DFT results

Within PET-OMAD-S+D3(BJ) (machine-learned potential), LiNbO3-type ZnTiO3 [R3c] (-3% uniaxial strain along [0001]) is found to have an E_strain of 5.525 meV per atom and a uniaxial stress (+ tensile, − compressive) of -5.815 GPa.
triclinic Cs3CuF6 [P-1] was studied in HSE, where its calculated bandgap equals 4.04 eV.